α-cristobalite SiO2(101) with 4.9 single silanols per nm², reaction O-BCl2* + H2O + H2O → O-BCl(OH)* + HCl + H2O (co-reactant's ligand exchange; following O-H* + BCl3 → O-BCl2* + HCl; the grafted B is bonded to one O of the surface), 1.63 nm² cell; RPBE//r2SCAN+rVV10 (remark: not checked against measurements); E_ads of both co-adsorbed molecules before reaction (negative if bound) -0.78 eV; reaction energy after desorption of the gaseous product, relative to the separated reactants -0.50 eV; reaction energy at the most stable site found, from separated reactants to separated products -0.52 eV; product-complex energy relative to the separated reactants (products adsorbed, not yet desorbed) -0.87 eV; overall ΔE for desorbing the two volatile by-products 0.37 eV